Simulation summary

| Crystal | Symmetry | Method | Remark | Result |
|---|---|---|---|---|
| orthorhombic AgBiBr3Cl3Fr2 | Fmm2, No. 42 | optB88-vdW | - | directionally averaged hole effective mass (harmonic mean) 0.394 m₀ |
| trigonal HgPbS2 | P3m1, No. 156 | GGA-PBEsol | - | directionally averaged hole effective mass (harmonic mean) 0.787 m₀ |
| trigonal CdNa2S2 | P3m1, No. 156 | GGA-PBEsol | - | directionally averaged hole effective mass (harmonic mean) 0.430 m₀; Hill-averaged shear modulus GH 16.09 GPa; isotropic Young's modulus in the Voigt–Reuss–Hill (VRH) scheme 41.68 GPa; c11 68.05 GPa; c12 35.91 GPa |
| Sn2Ge3Si3 | Amm2 | HISS | - | directionally averaged hole effective mass (harmonic mean) 0.134 m₀ |
| monoclinic BiS4Sb3Te2 | Cm, No. 8 | rVV10 | doubtful | directionally averaged hole effective mass (harmonic mean) 0.487 m₀ |
| triclinic BrClHfS2 | P1, No. 1 | r2SCAN+D3(BJ) | - | directionally averaged hole effective mass (harmonic mean) 1.995 m₀; highest Γ-point phonon frequency of the simulation cell 553.8 cm-1; ΔH_mix relative to HfS2Br2 (P-1) and HfS2Cl2 (P-1) 5.015 meV per atom |
| rhombohedral HISeTi | R3m, No. 160 | rVV10 | - | directionally averaged hole effective mass (harmonic mean) 1.669 m₀; Hill-averaged shear modulus GH 22.23 GPa; isotropic Young's modulus in the Voigt–Reuss–Hill (VRH) scheme 56.93 GPa; c11 128.1 GPa; c12 43.74 GPa |
| CsTiO6Br | P312 | r2SCAN+D3(BJ) | doubtful | directionally averaged hole effective mass (harmonic mean) 3.214 m₀ |
| Li4Zr2Se3S3 | Cm | r²SCAN | - | directionally averaged hole effective mass (harmonic mean) 0.761 m₀ |
| Rb2Pb2S3 | C2/m | BEEF-vdW | - | directionally averaged hole effective mass (harmonic mean) 0.657 m₀ |
| orthorhombic CsNa2RbSSe | Imm2, No. 44 | GGA-PBEsol | - | directionally averaged hole effective mass (harmonic mean) 1.143 m₀; Hill-averaged shear modulus GH 10.58 GPa; isotropic Young's modulus in the Voigt–Reuss–Hill (VRH) scheme 27.29 GPa; ν_VRH 0.290; polycrystalline longitudinal sound velocity 3.211 km s⁻¹ |
| monoclinic Al2BGaN4 | Pm, No. 6 | HSE | doubtful | directionally averaged hole effective mass (harmonic mean) 0.737 m₀ |
| monoclinic BiK2S4Y | P2/m, No. 10 | GGA-PBEsol | doubtful | directionally averaged hole effective mass (harmonic mean) 0.864 m₀ |
| tetragonal BCu2GaS4 | I-4, No. 82 | GGA-PBEsol | - | directionally averaged hole effective mass (harmonic mean) 0.858 m₀; Hill-averaged shear modulus GH 49.00 GPa; isotropic Young's modulus in the Voigt–Reuss–Hill (VRH) scheme 127.2 GPa; c11 147.1 GPa; c12 81.50 GPa |
| tetragonal O6ScSr2Ta | P4/mmm, No. 123 | DFT-LDA | doubtful | directionally averaged hole effective mass (harmonic mean) 0.747 m₀ |
| tetragonal Ga4GeP2Se | I-42m, No. 121 | r²SCAN | - | directionally averaged hole effective mass (harmonic mean) 0.197 m₀ |
| cubic AlCLi | F-43m, No. 216 | r²SCAN | - | directionally averaged hole effective mass (harmonic mean) 0.429 m₀ |
| hexagonal BMg3N3 | P63/m, No. 176 | r²SCAN | - | directionally averaged hole effective mass (harmonic mean) 1.889 m₀ |
| monoclinic Al3GaS4Se4Sr2 | Pm, No. 6 | GGA-PBEsol | - | directionally averaged hole effective mass (harmonic mean) 0.741 m₀; Hill-averaged shear modulus GH 22.65 GPa; isotropic Young's modulus in the Voigt–Reuss–Hill (VRH) scheme 56.44 GPa; highest Γ-point phonon frequency of the simulation cell 468.9 cm-1; ΔH_mix relative to SrGa2S2Se2 (Cccm) and SrAl2S2Se2 (Cccm) 0.404 meV per atom; ν_VRH 0.246 |
| orthorhombic As4BaH4Sr3 | Imm2, No. 44 | rev-vdW-DF2 | - | directionally averaged hole effective mass (harmonic mean) 0.511 m₀ |
| monoclinic Pt2S6Ti | C2/m, No. 12 | DFT-LDA | - | directionally averaged hole effective mass (harmonic mean) 1.100 m₀ |
| monoclinic GaLaSe2 | P21/m, No. 11 | r²SCAN | - | directionally averaged hole effective mass (harmonic mean) 0.393 m₀ |
| Al5P4As | R3m | r²SCAN | - | directionally averaged hole effective mass (harmonic mean) 0.390 m₀ |
| rhombohedral Al7As5Sb2 | R3m, No. 160 | GGA-PBEsol | - | directionally averaged hole effective mass (harmonic mean) 0.280 m₀; Hill-averaged shear modulus GH 35.50 GPa; isotropic Young's modulus in the Voigt–Reuss–Hill (VRH) scheme 90.16 GPa; c11 118.6 GPa; c12 40.80 GPa |